formula	system	functional	remark	adsorbate–surface Br–Si bond length [Å]	height above the topmost non-hydrogen atom of the adsorbate-free surface [Å]
bare NiSi (010) substrate (Pnma axes, b < a, c)	Br atom (bonded to Si of the surface) of reacted TiBr4 (split into Br3Ti (on Ni and Si) and Br (on Si)), at a coverage of 0.89/nm²	r2SCAN+rVV10	the thin slab distorts; the surface is metastable, as it has a lower form; other products may be lower	2.27	2.2